Relaxed structures from a DFT study of Ga on Si's site at the C core of the 30° Shockley partial in SiC (F-43m)

They can include metastable forms and reference structures, such as a clean host or a free molecule. Learned potentials proposed many of the starting structures, and made any amorphous part.

The defect in the dipole's cell (C288GaSi287, net moment 1 μB), relaxed in r2SCAN:
576
Lattice="16.4965 -15.1155 0.7512 15.6266 15.1155 -0.6638 0 0 12.3218" pbc="T T T"
C 9.609 7.232 -0.272
Si 20.341 5.343 -0.167
C 20.322 7.221 -0.173
Si 11.406 7.855 -0.188
Si 22.091 7.855 -0.23
C 11.424 9.749 -0.167
C 16.853 2.196 -0.055
Si 13.274 2.827 -0.092
Si 18.618 2.829 -0.08
C 13.224 4.712 -0.142
C 18.573 4.712 -0.124
Si 15.005 5.336 -0.122
C 14.987 7.222 -0.132
Si 16.766 7.846 -0.128
C 16.769 9.73 -0.103
Si 18.544 10.35 -0.124
Si 13.22 10.37 -0.106
C 18.563 12.229 -0.072
Si 11.673 0.306 0.034
C 13.269 12.262 -0.035
Si 15.069 12.896 -0.015
C 9.98 -0.357 0.093
Si 9.987 -2.251 0.216
Si 20.632 -2.187 0.179
C 22.52 -5.33 0.319
C 8.274 -3.006 0.335
C 24.322 -2.758 0.334
C 6.461 -5.397 0.45
Si 8.252 -4.826 0.358
Si 24.315 -4.679 0.388
Si 4.702 -2.267 0.522
C 4.733 -0.409 0.575
Si 26.15 -2.173 0.654
Si 3.072 0.311 0.765
C 31.686 -0.323 0.85
Si 29.931 0.318 0.901
C 3.257 2.202 0.928
C 26.305 -0.285 0.957
Si 5.081 2.825 0.996
C 7.435 -0.556 1.09
Si 26.525 2.894 1.138
C 5.102 4.723 1.062
C 26.546 4.765 1.169
Si 6.909 5.327 1.194
Si 8.711 7.878 1.242
C 8.784 2.16 1.32
C 24.753 2.347 1.257
C 10.528 4.708 1.329
Si 22.995 5.386 1.286
C 22.984 7.253 1.294
Si 10.568 2.817 1.384
Si 21.272 2.844 1.401
C 15.904 4.709 1.427
C 21.236 4.727 1.365
Si 12.316 5.337 1.381
Si 17.678 5.337 1.417
C 12.306 7.227 1.366
C 17.657 7.22 1.408
Si 19.432 7.845 1.379
Si 14.094 7.851 1.406
C 14.106 9.741 1.434
C 19.427 9.724 1.399
Si 15.892 10.366 1.449
C 23.088 -0.309 1.491
Si 9.004 0.292 1.548
C 14.18 2.196 1.472
C 19.516 2.204 1.465
Si 15.952 2.825 1.473
C 15.934 12.257 1.512
Si 17.722 12.888 1.499
C 12.522 -0.323 1.614
C 17.844 -0.318 1.583
Si 14.279 0.31 1.58
Si 19.6 0.32 1.551
Si 24.729 0.528 1.592
C 14.406 -12.902 1.695
Si 16.19 -12.273 1.678
C 16.234 -10.382 1.734
Si 18.022 -9.756 1.748
C 14.446 -5.347 1.75
Si 16.22 -4.719 1.737
C 16.172 -2.833 1.686
Si 12.606 -2.208 1.7
Si 17.941 -2.202 1.683
Si 12.692 -9.737 1.78
C 12.691 -7.856 1.795
C 18.033 -7.864 1.767
Si 14.466 -7.231 1.765
Si 19.821 -7.237 1.803
C 19.811 -5.345 1.782
Si 10.886 -4.733 1.81
Si 21.598 -4.71 1.83
C 10.85 -2.849 1.77
C 21.557 -2.821 1.764
Si 7.338 -2.317 1.812
Si 23.334 -2.158 1.786
C 23.418 -7.879 1.92
Si 9.136 -7.249 1.894
C 9.123 -5.38 1.903
C 25.221 -5.326 1.965
Si 5.57 -4.769 2.007
C 5.575 -2.893 2.035
Si 27.028 -4.724 2.113
C 27.067 -2.832 2.189
Ga 5.791 0.301 2.185
Si 28.885 -2.215 2.265
C 2.197 -0.331 2.287
Si 0.448 0.314 2.333
C 29.032 -0.321 2.418
Si 27.299 0.324 2.506
C 6.02 2.263 2.547
C 27.381 2.225 2.647
Si 25.662 5.385 2.731
Si 7.823 2.78 2.791
Si 23.892 2.947 2.826
C 7.83 4.692 2.771
C 23.878 4.799 2.815
Si 9.614 5.336 2.843
C 9.614 7.24 2.81
Si 22.094 7.865 2.85
C 22.165 2.224 2.941
C 13.22 4.708 2.939
Si 20.343 5.347 2.913
C 14.987 7.222 2.949
C 20.324 7.227 2.908
Si 11.407 7.86 2.893
C 11.423 9.755 2.915
Si 22.224 0.332 3.042
C 11.481 2.187 2.966
C 16.856 2.197 3.024
Si 13.266 2.82 2.991
Si 18.619 2.83 3
C 18.575 4.714 2.956
Si 15.003 5.335 2.96
Si 16.768 7.849 2.953
C 16.775 9.736 2.978
Si 13.218 10.373 2.976
Si 18.554 10.361 2.959
C 18.591 12.248 3.012
C 13.261 12.265 3.049
C 15.19 -0.32 3.125
C 20.486 -0.309 3.119
Si 11.577 0.306 3.124
Si 16.944 0.312 3.108
Si 15.058 12.897 3.068
C 17.066 -12.905 3.207
Si 18.866 -12.278 3.224
C 13.508 -2.839 3.239
C 18.854 -2.831 3.248
Si 15.27 -2.205 3.213
C 9.77 -0.338 3.198
Si 13.532 -12.265 3.255
C 13.569 -10.375 3.304
C 18.91 -10.384 3.289
Si 20.706 -9.759 3.345
Si 15.349 -9.749 3.283
C 15.356 -7.861 3.302
Si 11.803 -7.235 3.347
Si 17.137 -7.234 3.303
C 11.785 -5.356 3.335
C 17.121 -5.346 3.287
Si 13.551 -4.722 3.29
Si 18.902 -4.718 3.304
Si 9.934 -2.215 3.299
Si 20.629 -2.193 3.264
C 10.033 -7.866 3.407
C 20.723 -7.861 3.358
Si 22.518 -7.234 3.433
C 22.523 -5.326 3.399
Si 8.213 -4.734 3.443
C 8.167 -2.809 3.432
C 24.332 -2.747 3.411
C 6.453 -5.376 3.53
Si 24.319 -4.674 3.468
Si 4.749 -2.238 3.636
Si 26.181 -2.184 3.732
C 4.873 -0.373 3.814
Si 3.129 0.301 3.841
C 31.657 -0.322 3.935
C 26.421 -0.317 4.048
Si 29.909 0.318 3.99
Si 24.775 0.527 3.958
C 3.264 2.202 4.002
Si 5.081 2.833 4.07
C 5.104 4.729 4.147
Si 26.539 2.901 4.222
C 26.552 4.77 4.25
C 24.783 2.341 4.343
Si 6.91 5.33 4.271
Si 8.711 7.879 4.322
C 8.752 2.139 4.42
C 10.521 4.698 4.413
C 21.235 4.728 4.445
Si 22.994 5.389 4.372
C 12.304 7.224 4.446
C 22.983 7.255 4.373
C 14.182 2.195 4.549
C 19.512 2.205 4.546
Si 10.552 2.802 4.474
Si 21.268 2.846 4.484
C 15.904 4.709 4.507
Si 12.312 5.332 4.463
Si 17.678 5.337 4.497
C 17.657 7.22 4.488
Si 14.093 7.85 4.486
Si 19.431 7.846 4.46
C 14.106 9.74 4.512
C 19.427 9.724 4.483
Si 15.892 10.367 4.528
C 23.197 -0.272 4.597
Si 14.28 0.309 4.64
Si 19.589 0.32 4.64
Si 15.953 2.825 4.552
C 15.932 12.257 4.588
Si 17.716 12.895 4.574
C 12.525 -0.327 4.658
C 17.836 -0.318 4.667
C 14.397 -12.901 4.776
Si 16.183 -12.27 4.757
C 16.231 -10.38 4.815
Si 18.019 -9.751 4.828
C 18.033 -7.86 4.848
Si 14.467 -7.23 4.847
C 14.446 -5.346 4.832
Si 16.219 -4.719 4.819
C 10.849 -2.855 4.822
C 16.17 -2.834 4.768
C 21.574 -2.807 4.844
Si 12.605 -2.212 4.765
Si 17.939 -2.203 4.765
Si 8.915 0.271 4.813
Si 12.696 -9.734 4.861
C 12.693 -7.854 4.877
Si 19.822 -7.232 4.885
C 9.123 -5.381 4.945
C 19.815 -5.339 4.863
Si 10.886 -4.736 4.875
Si 21.605 -4.702 4.911
Si 23.364 -2.139 4.874
C 23.418 -7.877 5.001
Si 9.135 -7.25 4.953
C 25.22 -5.325 5.046
Si 5.571 -4.773 5.099
Si 7.327 -2.293 5.091
Si 27.025 -4.724 5.199
C 5.574 -2.908 5.15
C 27.062 -2.832 5.283
C 2.18 -0.324 5.345
Si 28.878 -2.209 5.354
Si 0.44 0.317 5.397
Si 5.696 0.289 5.389
C 29.007 -0.314 5.522
Si 27.252 0.337 5.606
C 5.953 2.179 5.622
C 7.329 -0.486 5.678
C 27.38 2.23 5.733
Si 25.658 5.387 5.81
Si 7.795 2.763 5.876
Si 23.897 2.905 5.894
C 7.808 4.677 5.852
C 23.882 4.777 5.889
Si 9.605 5.325 5.924
C 9.609 7.233 5.89
Si 22.092 7.856 5.93
C 11.5 2.188 6.044
C 22.161 2.225 6.016
C 13.224 4.711 6.019
C 18.573 4.712 6.037
Si 15.005 5.337 6.04
Si 20.341 5.344 5.994
C 14.987 7.223 6.03
C 20.322 7.222 5.988
Si 16.768 7.849 6.033
Si 11.405 7.855 5.973
C 11.424 9.749 5.994
Si 18.548 10.36 6.038
Si 22.258 0.343 6.104
C 16.853 2.196 6.106
Si 13.273 2.826 6.069
Si 18.618 2.829 6.081
C 16.771 9.735 6.059
Si 13.22 10.371 6.055
C 18.567 12.245 6.092
C 13.267 12.262 6.127
Si 15.065 12.898 6.147
C 15.172 -0.32 6.206
C 20.503 -0.304 6.182
Si 11.663 0.302 6.194
Si 16.934 0.311 6.19
C 17.062 -12.902 6.282
Si 13.53 -12.266 6.339
Si 18.862 -12.274 6.297
C 13.498 -2.835 6.319
C 18.857 -2.829 6.327
Si 15.263 -2.205 6.293
Si 20.632 -2.187 6.34
C 9.969 -0.361 6.261
C 13.569 -10.376 6.386
C 18.908 -10.381 6.366
Si 20.704 -9.758 6.426
Si 15.349 -9.749 6.365
C 15.357 -7.861 6.383
C 20.722 -7.861 6.44
Si 11.798 -7.231 6.427
Si 17.138 -7.234 6.384
C 11.776 -5.35 6.415
C 17.122 -5.346 6.368
Si 13.546 -4.72 6.37
Si 18.903 -4.717 6.385
Si 9.984 -2.251 6.377
C 10.024 -7.854 6.485
Si 22.517 -7.236 6.514
C 22.52 -5.329 6.481
Si 8.251 -4.817 6.518
Si 24.316 -4.678 6.55
C 8.271 -2.995 6.506
C 24.322 -2.758 6.496
C 6.464 -5.397 6.61
Si 4.704 -2.234 6.71
Si 26.151 -2.172 6.816
C 4.729 -0.339 6.845
Si 3.043 0.318 6.919
C 31.676 -0.322 7.016
C 26.306 -0.285 7.118
Si 29.926 0.318 7.064
C 3.236 2.211 7.085
Si 5.058 2.823 7.148
C 5.098 4.717 7.228
Si 26.525 2.894 7.298
C 26.546 4.765 7.329
C 7.367 -0.503 7.417
C 24.753 2.347 7.418
Si 6.904 5.322 7.354
Si 22.996 5.384 7.446
Si 8.709 7.875 7.403
C 8.786 2.147 7.479
Si 10.566 2.811 7.545
C 10.526 4.703 7.49
C 21.237 4.726 7.525
Si 12.314 5.335 7.543
C 12.305 7.226 7.527
C 22.985 7.25 7.452
Si 19.433 7.847 7.539
C 14.181 2.195 7.632
C 19.516 2.204 7.626
Si 15.952 2.825 7.634
Si 21.272 2.844 7.562
C 15.904 4.71 7.588
Si 17.678 5.338 7.577
C 17.658 7.221 7.568
Si 14.093 7.851 7.567
C 14.106 9.741 7.595
C 19.431 9.727 7.559
Si 15.892 10.368 7.61
C 17.844 -0.318 7.743
C 23.088 -0.309 7.652
Si 9 0.269 7.72
Si 14.279 0.31 7.739
Si 19.6 0.32 7.711
C 15.933 12.258 7.673
Si 17.719 12.893 7.661
Si 16.186 -12.271 7.839
C 16.171 -2.834 7.846
Si 17.941 -2.202 7.844
C 12.524 -0.325 7.771
Si 24.729 0.528 7.754
C 14.402 -12.901 7.857
C 16.232 -10.381 7.896
Si 18.019 -9.754 7.91
Si 12.692 -9.737 7.94
C 18.032 -7.863 7.929
Si 14.466 -7.231 7.926
C 14.445 -5.347 7.91
C 19.81 -5.344 7.944
Si 16.219 -4.719 7.898
C 10.855 -2.854 7.928
C 21.556 -2.821 7.925
Si 12.608 -2.21 7.859
Si 23.334 -2.158 7.947
C 12.691 -7.856 7.955
Si 19.82 -7.235 7.966
Si 10.888 -4.736 7.968
Si 21.598 -4.71 7.992
Si 7.358 -2.308 7.988
C 23.416 -7.882 8.083
Si 9.137 -7.251 8.051
C 9.126 -5.384 8.059
C 25.22 -5.328 8.126
Si 5.577 -4.769 8.165
C 5.591 -2.899 8.193
Si 27.026 -4.725 8.274
Si 5.797 0.272 8.28
C 27.066 -2.833 8.351
Si 28.884 -2.216 8.427
C 2.186 -0.328 8.451
Si 0.442 0.315 8.496
C 29.031 -0.322 8.583
Si 27.298 0.324 8.669
C 5.991 2.153 8.676
C 27.38 2.225 8.809
Si 7.818 2.746 8.943
C 7.814 4.666 8.93
Si 25.662 5.384 8.891
Si 23.892 2.946 8.986
C 23.878 4.798 8.975
Si 9.607 5.322 9.003
C 9.609 7.23 8.97
Si 22.096 7.86 9.008
C 11.484 2.185 9.126
C 22.164 2.224 9.102
C 13.22 4.707 9.1
C 18.575 4.713 9.116
Si 15.003 5.335 9.12
Si 20.343 5.346 9.073
C 14.988 7.223 9.11
C 20.324 7.225 9.067
Si 16.769 7.849 9.113
Si 11.404 7.855 9.054
C 16.778 9.738 9.138
C 11.421 9.752 9.075
Si 13.217 10.371 9.137
Si 18.559 10.362 9.117
Si 22.224 0.332 9.202
C 16.856 2.197 9.185
Si 13.267 2.82 9.151
Si 18.619 2.83 9.161
C 13.26 12.264 9.21
C 18.601 12.254 9.168
Si 15.058 12.896 9.229
C 15.191 -0.32 9.285
C 20.485 -0.31 9.28
Si 11.588 0.303 9.284
Si 16.945 0.312 9.269
C 17.061 -12.904 9.369
Si 13.531 -12.265 9.417
Si 18.858 -12.276 9.383
Si 15.348 -9.749 9.445
C 17.12 -5.346 9.449
C 13.51 -2.84 9.4
C 18.853 -2.831 9.41
Si 15.271 -2.205 9.374
Si 20.628 -2.193 9.426
C 9.799 -0.346 9.357
C 13.568 -10.375 9.466
C 18.907 -10.384 9.452
Si 20.703 -9.763 9.508
C 15.355 -7.86 9.464
C 20.722 -7.864 9.52
Si 11.803 -7.236 9.508
Si 17.136 -7.234 9.465
C 11.785 -5.358 9.496
Si 13.552 -4.723 9.451
Si 18.901 -4.718 9.466
Si 9.946 -2.223 9.46
C 10.033 -7.868 9.567
Si 22.517 -7.237 9.595
C 22.522 -5.327 9.56
Si 8.22 -4.746 9.6
Si 24.318 -4.676 9.629
C 8.185 -2.833 9.59
C 24.331 -2.748 9.572
C 6.458 -5.385 9.687
Si 4.769 -2.249 9.777
Si 26.18 -2.185 9.893
C 4.952 -0.355 9.868
Si 3.155 0.299 9.974
C 31.659 -0.324 10.101
Si 24.774 0.527 10.119
C 26.42 -0.317 10.211
Si 29.909 0.318 10.155
C 3.266 2.195 10.158
Si 5.079 2.806 10.222
C 5.107 4.707 10.3
Si 26.539 2.902 10.384
C 26.552 4.77 10.412
Si 6.908 5.319 10.431
C 24.783 2.341 10.504
Si 22.993 5.388 10.534
C 22.983 7.253 10.534
Si 8.709 7.875 10.483
C 8.755 2.128 10.575
Si 10.554 2.799 10.631
Si 21.268 2.845 10.645
C 10.519 4.695 10.573
C 21.234 4.727 10.606
Si 12.312 5.33 10.623
C 12.303 7.223 10.606
C 17.657 7.219 10.649
Si 14.092 7.849 10.647
Si 19.432 7.843 10.619
C 19.428 9.72 10.642
C 14.183 2.195 10.71
C 19.512 2.205 10.707
Si 15.954 2.825 10.713
C 15.904 4.709 10.668
Si 17.678 5.336 10.657
C 14.106 9.739 10.673
Si 15.893 10.366 10.688
C 15.936 12.257 10.747
Si 17.724 12.888 10.73
C 12.534 -0.327 10.82
C 17.836 -0.318 10.828
C 23.197 -0.273 10.758
Si 14.285 0.31 10.802
Si 19.588 0.32 10.801
C 14.397 -12.902 10.939
Si 16.184 -12.271 10.92
C 16.17 -2.833 10.93
Si 12.609 -2.212 10.928
Si 17.939 -2.202 10.927
C 16.231 -10.381 10.977
Si 18.018 -9.753 10.991
Si 12.695 -9.734 11.023
C 12.692 -7.854 11.039
C 18.033 -7.861 11.01
Si 14.466 -7.23 11.008
Si 19.821 -7.233 11.045
C 14.445 -5.346 10.994
C 19.814 -5.34 11.023
Si 10.888 -4.739 11.037
Si 16.219 -4.719 10.981
C 10.856 -2.858 10.986
C 21.573 -2.808 11.005
Si 23.363 -2.14 11.034
Si 8.942 0.26 10.951
Si 9.136 -7.254 11.115
C 9.127 -5.388 11.107
Si 21.604 -4.703 11.072
C 23.417 -7.884 11.161
C 25.219 -5.328 11.207
Si 7.34 -2.321 11.224
Si 5.575 -4.784 11.252
C 5.582 -2.925 11.293
Si 27.024 -4.726 11.36
C 27.062 -2.833 11.444
Si 28.878 -2.21 11.515
C 2.212 -0.33 11.492
Si 5.737 0.273 11.51
Si 0.456 0.315 11.556
C 29.007 -0.315 11.684
C 7.367 -0.515 11.783
Si 27.252 0.337 11.768
C 5.966 2.164 11.777
C 27.38 2.23 11.895
Si 7.8 2.76 12.033
C 7.81 4.674 12.012
Si 25.657 5.387 11.972
Si 23.897 2.905 12.056
C 23.881 4.777 12.051
Si 9.606 5.325 12.084
C 11.501 2.19 12.205
C 22.161 2.225 12.178
C 20.502 -0.304 12.343
Si 22.258 0.343 12.265
C 17.071 -12.906 12.444
C 15.173 -0.319 12.37
Si 16.935 0.311 12.352
Si 13.53 -12.266 12.501
Si 18.872 -12.282 12.46
C 13.569 -10.376 12.547
C 18.911 -10.388 12.527
Si 15.349 -9.749 12.526
C 15.356 -7.861 12.544
Si 17.137 -7.234 12.545
C 17.122 -5.346 12.529
Si 13.546 -4.72 12.532
Si 18.903 -4.717 12.545
C 13.499 -2.835 12.483
C 18.856 -2.829 12.488
Si 15.264 -2.204 12.455
Si 20.707 -9.765 12.582
C 10.024 -7.854 12.649
C 20.723 -7.866 12.597
Si 11.798 -7.231 12.589
C 11.775 -5.35 12.579
Si 22.517 -7.238 12.673
